| Formula | Space group | Case | Functional | Binding energy (BE) of one additional H atom [eV] | ΔV on adding one H atom [Å³] | Δμ_tot of the cell upon incorporation of a single H atom [Bohr magnetons] |
|---|---|---|---|---|---|---|
| Zn7Si9Sb16 | P-4 | interstitial H | DFT-r2SCAN | 0.14 | -0.5 | 0.00 |
| Nb2Te3 | #12 | H interstitial (H_i) | r²SCAN+rVV10 | -0.03 | 3.3 | 0.00 |